cesium thallium lutetium fluoride (Cs₂TlLuF₆) (space group #225); r²SCAN+rVV10; formation energy from the elements: -3.36 eV/atom
CaB₂O₄ (calcium metaborate) (space group #60); r²SCAN; formation energy from the elements: -2.91 eV/atom; vs observed: formation enthalpy = -2031 kJ/mol, or -3.007 eV/atom (orthorhombic)
KH₂AsO₄ (potassium dihydrogen arsenate) (space group #43); r²SCAN+rVV10; formation energy from the elements: -1.50 eV/atom; vs observed: KH2AsO4 (I-42d): formation enthalpy = -271.2 kcal/mol, or -1.47 eV/atom (298 K)
CsCo2F7 (space group Pmma); r²SCAN+U; formation energy from the elements: -2.36 eV/atom
Li-Pd-Ga compound LiPdGa₂ (space group #225); PBE; formation energy from the elements: -0.52 eV/atom
C2H4O2Se (space group P21); r²SCAN+D3; formation energy from the elements: -0.40 eV/atom
L12 FeNi3 (space group Pm-3m); PBE; formation energy from the elements: -0.09 eV/atom
lanthanum silver silicide (LaAgSi) (space group #109); PBE; formation energy from the elements: -0.52 eV/atom